First-principles data

At the r²SCAN ΔSCF on r²SCAN+rVV10 geometries level, a Si atom (bonded to 3 F, and to Cu of the surface) of intact adsorbed SiF3 on pristine copper (111) substrate (at a coverage of 1.14/nm²) (remark: not checked against measurements) shows a shift in Si 2p3/2 core ionisation energy (binding energy plus adsorbate-free surface work function) relative to silicon attached to 4 H in SiH<sub>4</sub> gas of -0.52 eV, a Si 2p3/2 binding-energy shift excluding final-state relaxation, with the pre-adsorption surface work function added (reference: Si bonded to 4 H in gas-phase SiH<sub>4</sub>) of 2.20 eV and a final-state (FS) term of the Si 2p3/2 CLS (ref. Si bound to 4 H in SiH<sub>4</sub> gas, adsorbate-free surface WF added) of -2.72 eV.

According to PBEsol ΔSCF on r²SCAN+rVV10 geometries, a Si atom (bonded to 4 Cl, and to 2 O of the surface) of intact adsorbed SiCl4 on pristine (001) facet of m-HfO<sub>2</sub> (at a coverage of 0.95/nm²) (remark: not checked against measurements; the surface is metastable, as it has a lower form; at best metastable, as a reacted form is lower) has a Si 2p3/2 XPS peak shift in binding energy, referenced to Si with 4 bonded Cl neighbours in SiCl<sub>4</sub> vapour of -2.19 eV.